rutile SnO₂, K_Sn center
functional: DD-RSH-CAM
nearest-neighbour distance dNN of K (neighbour: O), charge +1: 2.26 angstrom
potassium displacement from the lattice site in the +1 charge state: 0.50 angstrom
nearest-neighbour distance dNN of K (neighbour: O), charge -1: 2.31 angstrom
potassium displacement from the lattice site in the -1 charge state: 0.29 angstrom
nearest-neighbour distance dNN of K (neighbour: O), charge -2: 2.31 angstrom
potassium displacement from the lattice site in the -2 charge state: 0.22 angstrom

cubic Y2O3 in Ia-3, K on Y's site, on the 8a site with 6 O neighbours at a mean 2.28 Å
functional: DFT-HSE06
nearest-neighbour distance dNN of K (neighbour: O), charge +1: 2.42 angstrom
potassium displacement from the lattice site in the +1 charge state: 0.78 angstrom
nearest-neighbour distance dNN of K (neighbour: O), charge -1: 2.56 angstrom
potassium displacement from the lattice site in the -1 charge state: 0.03 angstrom
nearest-neighbour distance dNN of K (neighbour: O), charge -2: 2.58 angstrom
potassium displacement from the lattice site in the -2 charge state: 0.00 angstrom